NTi (Fm3̄m, No. 225), ordered alloy with chromium at a site fraction x = 1/8 on the titanium sublattice, neutral Ti7CrN8 cell of symmetry Fm-3m, in tension along [100], other stresses relaxed by r²SCAN (remark: not checked against measurements; the structure may change to another form before the highest stress; the magnetic moment jumps along the path; earlier instabilities weren't tested; the pure host has one before its peak; the guest probably rearranges at a first, lower peak) -> ideal tensile strength (a later, higher peak of the true stress) 28.8 GPa